{"compound": "hydroxylated anatase TiO2(001) at a terminal OH coverage of 4.7 nm⁻²", "system": "Ti atom (in C6H15O3Ti; bonded to 3 O, and to 2 O of the surface) of the adsorbed product of the step O-H* + Ti(OEt)4 → O-Ti(OEt)3* + EtOH, 0.78 nm⁻² coverage", "method": "r²SCAN ΔSCF on r²SCAN+rVV10 geometries", "remark": "its lab check passed, but had no case like this; the real surface's full reconstruction is left out; the product may have lower forms; less sure for a transition metal in a compound", "Ti 2p3/2 CLS relative to the substrate component [eV]": -0.58, "initial-state contribution to the substrate-referenced titanium 2p3/2 binding-energy shift [eV]": -1.02, "core-hole screening contribution to the Ti 2p3/2 BE shift relative to the substrate signal [eV]": 0.44}